{"formula": "tetragonal BiO6Pb2V", "sg": "P4/mmm", "case": "P = 12 GPa", "xc": "GGA-PBEsol", "remark": "not the ground state", "near-E_F spin polarization [%]": 88.30, "largest on-site spin moment [μB]": 0.821}
{"formula": "SrTaNb2O6", "sg": "Amm2", "case": "-2% biaxial strain in the (100) plane", "xc": "r²SCAN", "average DOS within approximately ±0.2 eV of the Fermi level [states/eV per atom]": 0.318, "average in-plane normal stress (+ tensile, − compressive) [GPa]": -9.384}
{"formula": "ferruccite (BF4Na)", "xc": "r²SCAN", "calculated bandgap energy [eV]": 8.75}
{"formula": "MnAu", "sg": "Pm-3m", "xc": "PET-OMat-S (machine-learned potential)", "remark": "not the ground state", "formation energy from the elements [eV per atom]": -0.05}